First-principles data

* MnZn8 in I4/mmm, No. 139: r²SCAN B0 91 GPa
* La4In4O11 in P1: perturbation theory (r2SCAN) optical dielectric constant (AMSET input) 5.5
* KZnScTe3 in Cmcm: r2SCAN+rVV10 magnetic moment 0.00 μ_B/atom
* ErCu4Ge2 in P42/mnm: r²SCAN (remark: 4f levels left out) calculated band-gap energy 0.00 eV
* CuAu-ordered In0.5Al0.5As: strained cells' stresses (r2SCAN+rVV10) longitudinal elastic modulus (AMSET input) 116 GPa
* As2SrTc4 in Cmmm, No. 65: r²SCAN calculated density 8.20 g cm⁻³, ΔE vs. competing phases -14 meV per atom, total density of states (TDOS) at EF 0.54 per eV per atom
* Ge2Sc2Zn(201) in P4/mbm, No. 127: r²SCAN electron work function 4.07 eV
* CoMgO2 in P4/mmm, No. 123: r2SCAN+U magnetic moment 0.00 μ_B/atom
* BMoNb(150) in Cmcm, No. 63: r²SCAN surface energy σ 3.16 J/m2
* LiLa(CN2)2 in P21/m: r2SCAN+rVV10 largest longitudinal-mode acousto-optic figure of merit 9.40 10⁻¹⁵ s³/kg, maximum Brillouin figure of merit n⁷p²/(ρv) 553.5 10⁻⁹ m² s/kg, orientation-averaged dn/dp 4.88 10⁻³ per GPa, maximum stress-optic constant C 36.9 per TPa
* ordered Sn0.25Ge0.5Si0.25 in I-42d, No. 122: HSE06 calculated min. direct gap 1.05 eV
* C2Nb2Zr in R-3m, No. 166, spin-orbit: if heavy: r²SCAN phonon-limited resistivity at 300 K along the most conductive direction (r2SCAN, with any spin-orbit correction) 16.98 μΩ·cm, resistivity anisotropy ρ_max/ρ_min (r2SCAN, with any spin-orbit correction) 1.24, Ziman resistivity ρe-ph at T = 77 K (r²SCAN plus SOC correction, if any) 1.54 μΩ·cm, phonon-limited TCR at 300 K (r2SCAN, including any SOC correction) 0.459 % per K, Drude relaxation time at 300 K (r2SCAN, with any spin-orbit correction) 20.2 fs, Drude plasma frequency from r2SCAN, SOC-corrected where applicable 3.65 eV
* Ag2GaInTe4 in I-4, No. 82: r²SCAN κ_lat along the a axis at 300 K from the phonon Boltzmann equation in r2SCAN 1.71 W m⁻¹ K⁻¹, BTE-calculated b-direction phonon thermal conductivity κph at 300 K in r2SCAN 1.71 W m⁻¹ K⁻¹, c-axis κ_lat at 300 K from first-principles Boltzmann transport (r²SCAN) 1.67 W m⁻¹ K⁻¹, phonon mean free path at 50% cumulative lattice thermal conductivity at 300 K (BTE, r2SCAN) 111.1 nm, lattice contribution to the thermal conductivity at 300 K (directional average, single isotope per element, r2SCAN + BTE) 1.70 W m⁻¹ K⁻¹, four-phonon contribution to the total scattering rate of heat-carrying phonons at 300 K (BTE, r2SCAN) 24.8 %
* GeMgO6Te in P312, No. 149, temperature: 300: r²SCAN c-axis κ_lat at 300 K from first-principles Boltzmann transport (r²SCAN) 7.15 W m⁻¹ K⁻¹, increase in κL from natural abundance to isotopically pure at 300 K in r2SCAN 2.8 %
* SnC2O4 in C2/c: r2SCAN+rVV10 magnetic moment 0.00 μ_B/atom
* I8Na2Sr3 in C2/m, No. 12: r²SCAN magnetic moment 0.00 μ_B/atom
* MgCd2Se3 in Imm2: ensemble Monte Carlo (on r2SCAN's valleys corrected by HSE06) electron drift velocity reduction from E_peak to 2E_peak 32 %, electron vd,max 1.78 10⁷ cm/s, field required for 90% of maximum electron velocity 32 kV/cm, electron mobility parallel to the electric field (Monte Carlo) 580 cm²/Vs, field E_peak of maximum electron drift velocity 41 kV/cm, ensemble-averaged electron energy at a field strength of 100 kV/cm 1.234 eV
* K2Pb2Ge2O7 in P-3: the Bethe-Salpeter equation for an X-ray absorption spectrum (on r2SCAN's bands) (remark: at one of O's 2 sites) Bethe–Salpeter O 1s photoabsorption cross section at the lowest-energy peak 1.57 Mb
* AgGaSTe(221) in Cc, No. 9: r2SCAN+rVV10 surface energy σ 0.49 J/m2
* Al6O11Sr2 in Pnnm, No. 58: r²SCAN elastic shear modulus 71 GPa, elastic modulus 178 GPa
* B6O13Zn4 in I-43m, No. 217: r2SCAN+rVV10 calculated density 4.30 g cm⁻³, ΔE vs. competing phases -50 meV per atom, cohesive energy 5.90 eV/atom
* GaAl2P3 in Imm2, temperature: 300, grain: 20: Boltzmann equation in r2SCAN isotropic average of the lattice thermal conductivity tensor at 300 K (Boltzmann transport, r2SCAN meta-GGA) 45.30 W m⁻¹ K⁻¹, smallest principal value of the lattice thermal conductivity tensor at 300 K from the Boltzmann transport equation with r²SCAN 41.18 W m⁻¹ K⁻¹, lattice thermal conductivity anisotropy ratio κ_max/κ_min at 300 K (BTE, r2SCAN) 1.29, r2SCAN Boltzmann-equation mean phonon linewidth relative to frequency at 300 K 0.40 %, fraction of the phonon thermal conductivity carried by interband tunneling at 300 K (r2SCAN BTE) 0.21 %, r2SCAN orientationally averaged lattice thermal conductivity κ_lat for 20 nm grains at 300 K 6.64 W m⁻¹ K⁻¹
* Ge5Te4Se in I4/mmm: r2SCAN+rVV10 calculated band-gap energy 0.08 eV
* Ni4O8Sr in R-3m, No. 166: HSE06, on the structure from r2SCAN+U optical dielectric constant 5.83